## NaCuO2 in C2/m, ion: Na, by: vacancy, directions: 1
PBEsol (on a learned potential's structures, which DFT didn't relax again where its forces were small, with any size correction from that potential's own relaxations) results
activation energy for sodium vacancy hopping: 0.04 eV

## TaRhGe in Pnma
r²SCAN results
net magnetization: 0.00 μ_B/atom

## Th3O2N2Se in R-3m
HSE results
calculated minimum direct energy gap: 3.15 eV

## CuCr2O7 in C2, element: Cu
PBEsol+U+V (U and V by linear response) results
highest PBEsol+U+V on-site magnetic moment: 0.76 μB

## Sr2BN2F in Pnma
r²SCAN results
ΔEf: -2.04 eV per atom

## Cu3TaTe2Se2 in Cmm2
HSE results
calculated band gap Eg: 1.85 eV

## La2CuGaSi in C2/m
r²SCAN results
ΔEf: -0.64 eV per atom

## Rh(HF2)F2 in P21/c
r²SCAN results
calculated minimum direct energy gap: 1.63 eV

## TiSiS in P4/nmm
r²SCAN results
ρ: 4.02 g/cm3
decomposition energy (negative if stable): 40 meV atom⁻¹
cohesion energy: 5.17 eV per atom
total density of states (TDOS) at EF: 0.22 per eV per atom

## NiAs-type ScTe
r2SCAN+rVV10 results
ΔEf: -1.36 eV per atom

## 2H-CdI2, (01-12) face
r2SCAN+D4 results
specific surface energy: 0.16 J/m2

## Tl2PtF6 in P-3m1
r²SCAN results
volume per atom: 16.3 Å³/atom